Computed values

Within r2SCAN+rVV10, the band of the O-H stretch of weakly hydrogen-bonded OH bonded to Si (the higher in wavenumber of 2 such; 2 modes per cell) at the reacting site before the step O-H* + Mo(NMe2)4 → O-Mo(NMe2)3* + HNMe2 on α-cristobalite SiO2(101) with 4.9 single silanols per nm² (1.6 nm² cell) is found to have a mean length of the stretching bonds of 0.964 Å, a Cartesian force constant between the bond's two atoms (along the bond) of 48.9 eV/Å² and a hydrogen-bond length from H to O of 2.55 Å.
Within DFT (PBEsol), the band of the C-C stretch of CH bonded to two C and Ru (mixed with the bend of CH bonded to two C and Ru; 2 modes per cell) at the reacting site after the step N-H* + Ru(EtCp)(dmpd) → N-Ru(EtCp)* + Hdmpd (dmpd = 2,4-dimethylpentadienyl) on β-Si3N4(0001) with 6.0 NH2 and 6.0 NH per nm² (1.5 nm² cell) (remark: the product may have lower forms) is found to have a mean length of the stretching bonds of 1.440 Å.